First-principles data

crystal	symmetry	case	theory	remark	substitutional energy [eV]
tetragonal Mg3La4Ge	#123	Cd(Mg) (14-fold site), substituted fraction x = 1/12	mBEEF	doubtful: it includes the strain energy of another functional's geometry	-0.5
hexagonal zirconium diselenide (ZrSe2)	#194	I(Se) (site 2 of 2), substituted fraction x = 1/24	r2SCAN+D3(BJ)-ATM	-	0.0
B2 PdCu	Pm-3m	Na substituting for Cu, 1 in 16	DFT (r2SCAN)	-	0.6
rhombohedral In2Al5As7	#160	Pb(In) (site 1 of 2), substituted fraction x = 1/6	MACE-MPA-0 (machine-learned potential)	-	1.1
orthorhombic HfPtSi	#62	Mn(Pt), substituted fraction x = 1/8	r2SCAN+rVV10	doubtful: it includes the strain energy of another functional's geometry	1.3
triclinic Fe5Pt4Ni4	#2	Mo(Fe) (next to 4 Fe, 3 Ni and 5 Pt), substituted fraction x = 1/10	DFT (r2SCAN)	doubtful	0.7
Ge2Se3	R-3m	Sb substituting for Se (6-fold site), 1 in 21	rVV10	-	0.6
TiAl3-type VPd3	-	Nb(V), substituted fraction x = 1/8	DFT (r2SCAN)	-	-0.8